Computed values

r²SCAN run on ferroelectric lithium tantalate (#161) finished: lattice thermal conductivity along a at 300 K by the Boltzmann equation in r2SCAN = 5.95 W/(m K), lattice thermal conductivity along b at 300 K by the Boltzmann equation in r2SCAN = 5.95 W/(m K), lattice thermal conductivity along c at 300 K by the Boltzmann equation in r2SCAN = 8.29 W/(m K), free path beyond which half of the heat is carried at 300 K by the Boltzmann equation in r2SCAN = 20.1 nm, mean lattice thermal conductivity with one isotope of each element at 300 K by the Boltzmann equation in r2SCAN = 6.75 W/(m K), share of the heat-carrying phonons' scattering that is by four-phonon collisions at 300 K by the Boltzmann equation in r2SCAN = 7.1 %; vs measured: thermal conductivity = 4.2 W/(m K) (single crystal)
r2SCAN+rVV10 run on Sr2GeSe4 (Ama2) finished: lattice thermal conductivity along a at 300 K by the Boltzmann equation in r2SCAN = 0.60 W/(m K), lattice thermal conductivity along b at 300 K by the Boltzmann equation in r2SCAN = 0.59 W/(m K), lattice thermal conductivity along c at 300 K by the Boltzmann equation in r2SCAN = 0.64 W/(m K), free path beyond which half of the heat is carried at 300 K by the Boltzmann equation in r2SCAN = 5.9 nm, mean lattice thermal conductivity with one isotope of each element at 300 K by the Boltzmann equation in r2SCAN = 0.63 W/(m K), share of the heat-carrying phonons' scattering that is by four-phonon collisions at 300 K by the Boltzmann equation in r2SCAN = 18.0 %
r²SCAN run on W5N6 (P63/mcm) (remark: without scattering by electrons; metallic, and in good metals electrons carry most of the heat; the lattice part leaves out scattering by electrons, so may be too high) finished: lattice thermal conductivity along a at 300 K by the Boltzmann equation in r2SCAN = 59.23 W/(m K), lattice thermal conductivity along b at 300 K by the Boltzmann equation in r2SCAN = 59.23 W/(m K), lattice thermal conductivity along c at 300 K by the Boltzmann equation in r2SCAN = 44.73 W/(m K), mean lattice thermal conductivity with one isotope of each element at 300 K by the Boltzmann equation in r2SCAN = 68.12 W/(m K), lattice thermal conductivity in its best direction at 300 K by the Boltzmann equation in r2SCAN = 59.23 W/(m K)
r²SCAN run on LiSnP (#166) (remark: without scattering by electrons; metallic, and in good metals electrons carry most of the heat; the lattice part leaves out scattering by electrons, so may be too high) finished: lattice thermal conductivity along a at 300 K by the Boltzmann equation in r2SCAN = 3.75 W/(m K), lattice thermal conductivity along b at 300 K by the Boltzmann equation in r2SCAN = 3.75 W/(m K), lattice thermal conductivity along c at 300 K by the Boltzmann equation in r2SCAN = 2.59 W/(m K), mean lattice thermal conductivity with one isotope of each element at 300 K by the Boltzmann equation in r2SCAN = 3.44 W/(m K), lattice thermal conductivity in its best direction at 300 K by the Boltzmann equation in r2SCAN = 3.75 W/(m K)